First-principles data

At the LAK on r2SCAN geometries level, an O atom (bonded to 1 In and 2 Ga; 3.52 Å from the defect) at an O vacancy (charge 0; the missing O was bonded to 1 In, 1 Ga and 1 Zn; nearest metals Ga at 1.6 Å, Zn at 1.8 Å, In at 2.0 Å, Zn at 3.4 Å and Ga at 3.5 Å) in amorphous 1:2:1 indium-gallium-zinc oxide (remark: such values missed their lab check; a learned potential made the glass) shows a ¹⁷O quadrupolar coupling constant C_Q of 4.88 MHz.
At the LAK on r2SCAN geometries level, an O atom (bonded to 1 In, 1 Ga and 2 Zn; 2.51 Å from the defect) at an O vacancy holding one H (charge +1; as H on metal; the missing O was bonded to 2 In, 1 Ga and 1 Zn; nearest metals Ga at 1.7 Å, Zn at 2.0 Å, In at 2.6 Å, In at 2.9 Å and Ga at 3.2 Å) in a-InGaZnO4 at a low density of 5.53 g/cm³ (remark: such values missed their lab check; a learned potential made the glass) shows a ¹⁷O quadrupolar coupling constant C_Q of -3.24 MHz.
According to DFT (r2SCAN), an O atom (bonded to 2 In and 2 Zn; 2.85 Å from the defect) at an O vacancy holding one H (charge -1; as H on metal; the missing O was bonded to 1 In and 2 Zn; nearest metals Zn at 1.8 Å, Zn at 2.0 Å, In at 2.2 Å, In at 3.2 Å and Zn at 3.3 Å) in amorphous In-Zn mixed oxide with a molar In-to-Zn ratio of 1:2 (remark: such values missed their lab check; a learned potential made the glass; it may ionize in a larger cell; metals trap two of the electrons, and in HSE06 such forms are almost never as stable as charge +1) has a ¹⁷O quadrupolar coupling constant C_Q of -4.00 MHz and an electric field gradient asymmetry parameter of 0.82.
According to LAK on r2SCAN geometries, an O atom (bonded to 1 In and 3 Zn; 3.00 Å from the defect) at an O vacancy holding one H (charge -1; as H on metal; the missing O was bonded to 4 Zn; nearest metals Zn at 1.8 Å, Zn at 1.9 Å, Zn at 2.4 Å, Zn at 2.6 Å and Zn at 3.2 Å) in amorphous In-Zn mixed oxide with a molar In-to-Zn ratio of 1:5 (remark: such values missed their lab check; a learned potential made the glass; it may ionize in a larger cell; metals trap two of the electrons, and in HSE06 such forms are almost never as stable as charge +1) has a ¹⁷O quadrupolar coupling constant C_Q of -1.07 MHz.
According to LAK on r2SCAN geometries, an O atom (bonded to 2 Ga; 1.95 Å from the defect) at interstitial H (charge +1; as a hydroxyl; nearest metals Ga at 2.6 Å, Zn at 2.6 Å, Ga at 2.6 Å, Ga at 2.9 Å and Ga at 3.3 Å) in amorphous In-Ga-Zn oxide (In:Ga:Zn = 2:3:1) (remark: such values missed their lab check; a learned potential made the glass; the sign means little, as η is near 1) has a ¹⁷O quadrupolar coupling constant C_Q of -4.57 MHz.
At the LAK on r2SCAN geometries level, an O atom (bonded to 1 In and 2 Ga; 2.57 Å from the defect) at interstitial H (charge -1; as a hydroxyl; nearest metals Ga at 2.4 Å, Ga at 2.5 Å, Ga at 2.5 Å, Ga at 2.8 Å and In at 2.9 Å) in amorphous In-Ga oxide (In:Ga = 1:1) (remark: such values missed their lab check; a learned potential made the glass; it may ionize in a larger cell; metals trap two of the electrons, and in HSE06 such forms are almost never as stable as charge +1; includes a lasting rearrangement of the glass) shows a ¹⁷O quadrupolar coupling constant C_Q of -2.98 MHz.
According to LAK on r2SCAN geometries, an O atom (bonded to 2 In and 2 Zn; to 3 In and 1 Zn without the defect; 1.59 Å from the defect) at an O vacancy holding one H (charge +1; as H on metal; the missing O was bonded to 3 In and 1 Zn; nearest metals Zn at 1.6 Å, In at 2.1 Å, In at 2.6 Å, Zn at 3.0 Å and In at 3.0 Å) in amorphous 5:1:3 indium-gallium-zinc oxide (remark: such values missed their lab check; a learned potential made the glass) has a ¹⁷O quadrupolar coupling constant C_Q of 3.78 MHz.
According to LAK on r2SCAN geometries, an O atom (bonded to 2 In and 2 Ga; 3.23 Å from the defect) at interstitial H (charge -1; as H on metal; nearest metals In at 1.8 Å, In at 2.0 Å, Ga at 2.8 Å, In at 3.0 Å and In at 3.6 Å) in amorphous In-Ga oxide (In:Ga = 1:2) (remark: such values missed their lab check; a learned potential made the glass; usually not the lowest form at this charge; includes a lasting rearrangement of the glass) has a ¹⁷O quadrupolar coupling constant C_Q of 2.72 MHz.